First-principles data

indium(III) phosphide (InP) [F-43m], relaxed [111] tensile loading at a fixed hydrostatic pressure of −2 GPa, stress and strain measured from equilibrium at that pressure | DFT-r2SCAN | distance between the In-P neighbours that the load stretches most (at 12.5% tensile strain) 2.861 Å | distance between the In-P neighbours that the load stretches most (at 15% tensile strain) 2.962 Å | distance between the In-P neighbours that the load stretches most (at 16.2% tensile strain) 3.019 Å | distance between the In-P neighbours that the load stretches most (at 17.5% tensile strain) 3.082 Å